Computed values

Task: estimate the DD-r2SCAN result for a nearest-neighbor Ca_Hf–H_i pair in m-HfO2 (in its lowest form at each charge) (remark: the pair may not be bound; not checked against measurements).
Answer: lowest principal value of the elastic dipole (positive if it expands the crystal) (charge -3, Fermi level at the valence band top) 10.1 eV, middle principal value of the elastic dipole (positive if it expands the crystal) (charge -3, Fermi level at the valence band top) 15.2 eV and highest principal value of the elastic dipole (positive if it expands the crystal) (charge -3, Fermi level at the valence band top) 26.1 eV

Q: What does DFT-r2SCAN give for a Nb_Si center in 4H-CSi (in its lowest form at each charge) (remark: not checked against measurements)?
A: The lowest principal value of the elastic dipole (positive if it expands the crystal) (charge 0) is 7.0 eV, the middle principal value of the elastic dipole (positive if it expands the crystal) (charge 0) is 13.0 eV and the highest principal value of the elastic dipole (positive if it expands the crystal) (charge 0) is 16.7 eV.

Task: estimate the DFT-HSE06 result for a nearest-neighbor Ti_Si–H_i pair in β-N4Si3 (space group P63/m) (in its lowest form at each charge) (remark: not checked against measurements).
Answer: lowest principal value of the elastic dipole (positive if it expands the crystal) (charge +1, Fermi level at the valence band top) 11.4 eV, middle principal value of the elastic dipole (positive if it expands the crystal) (charge +1, Fermi level at the valence band top) 14.5 eV and highest principal value of the elastic dipole (positive if it expands the crystal) (charge +1, Fermi level at the valence band top) 16.3 eV

Q: What does DFT-r2SCAN give for a nearest-neighbor Si_Hf–W_Hf pair in HfO4Zr (space group Pc) (an ordered alloy, in its lowest form at each charge) (remark: the supercell may bias an open shell's anisotropy; not checked against measurements)?
A: The lowest principal value of the elastic dipole (positive if it expands the crystal) (charge +1, Fermi level at the valence band top) is -13.7 eV, the middle principal value of the elastic dipole (positive if it expands the crystal) (charge +1, Fermi level at the valence band top) is -3.4 eV and the highest principal value of the elastic dipole (positive if it expands the crystal) (charge +1, Fermi level at the valence band top) is 7.2 eV.

Task: estimate the DFT-r2SCAN result for an Os_Ga center in zinc-blende AsGa (in its lowest form at each charge) (remark: the spin is unsure).
Answer: lowest principal value of the elastic dipole (positive if it expands the crystal) (charge -1, Fermi level at the valence band top) -4.1 eV, middle principal value of the elastic dipole (positive if it expands the crystal) (charge -1, Fermi level at the valence band top) 1.6 eV and highest principal value of the elastic dipole (positive if it expands the crystal) (charge -1, Fermi level at the valence band top) 1.6 eV

Q: What does DFT-r2SCAN give for a nearest-neighbor Cl_O–Nb_Zr pair in monoclinic O2Zr (space group P21/c) (in its lowest form at each charge) (remark: the supercell may bias an open shell's anisotropy; not checked against measurements)?
A: The lowest principal value of the elastic dipole (positive if it expands the crystal) (charge 0) is -2.7 eV, the middle principal value of the elastic dipole (positive if it expands the crystal) (charge 0) is 3.6 eV and the highest principal value of the elastic dipole (positive if it expands the crystal) (charge 0) is 17.6 eV.

Q: What does DFT-HSE06 give for a nearest-neighbor Ge_Al–Sc_Al pair in wurtzite AlN (space group P63mc) (in its lowest form at each charge) (remark: not checked against measurements)?
A: The lowest principal value of the elastic dipole (positive if it expands the crystal) (charge -1, Fermi level at the valence band top) is 11.1 eV, the middle principal value of the elastic dipole (positive if it expands the crystal) (charge -1, Fermi level at the valence band top) is 22.5 eV and the highest principal value of the elastic dipole (positive if it expands the crystal) (charge -1, Fermi level at the valence band top) is 25.1 eV.

Q: What does DFT-HSE06 give for a nearest-neighbor Mg_Si–Sn_Si pair in α-quartz O2Si (in its lowest form at each charge) (remark: not checked against measurements)?
A: The lowest principal value of the elastic dipole (positive if it expands the crystal) (charge -2, Fermi level at the valence band top) is 0.0 eV, the middle principal value of the elastic dipole (positive if it expands the crystal) (charge -2, Fermi level at the valence band top) is 5.0 eV and the highest principal value of the elastic dipole (positive if it expands the crystal) (charge -2, Fermi level at the valence band top) is 10.9 eV.